Computed values

We ran r2SCAN meta-GGA on Ti4N4F (I4/mmm) and found that its shear modulus is 147 GPa and its Young's modulus is 369 GPa. When Cs2Pb2O3 (I213) (temperature: 300) is calculated with Boltzmann equation in the hybrid HSE06, the mean width of the phonons, as a share of their frequency, at 300 K by the Boltzmann equation in HSE06 is 8.92 %. When Sm3Au3Bi4 (I-43d) is calculated with r2SCAN, Reuss's bound at 300 K, the Reuss bulk modulus at 300 K by r2SCAN is 71.9 GPa. We ran r2SCAN+rVV10 on BaNbO3 (P63/mmc) and found that its density is 6.58 g/cm³, its energy above competing phases is 46 meV/atom, its cohesive energy is 6.65 eV/atom and its states at Fermi level is 0.22 per eV per atom. When Dy3NiAl3Ge2 (P-62m) is calculated with r2SCAN+rVV10 (remark: 4f moments left out), the magnetic moment is 0.0 μB per atom. We ran r2SCAN meta-GGA on HfNbB4 (P6/mmm) and found that its formation energy is -0.9 eV per atom. When a (111)-oriented surface of TaMoRe2 (Fm-3m) is calculated with r2SCAN meta-GGA, the work function is 4.0 eV. We ran r2SCAN meta-GGA on Hf3MoC4 (Cmmm) and found that its magnetic moment is 0.0 μB per atom. When Ag4Hf3S8 (P213) is calculated with r2SCAN meta-GGA, the shear modulus is 20 GPa and the Young's modulus is 55 GPa. When Al2TeSe2 (Cmc21) is calculated with optB88-vdW, the magnetic moment is 0.0 μB per atom. We ran r2SCAN meta-GGA on LaCuAsO (P4/nmm) and found that its volume is 18 Å³ per atom. When a (02-21)-oriented surface of In2Te (P-3m1) is calculated with r2SCAN+rVV10, the work function is 3.8 eV.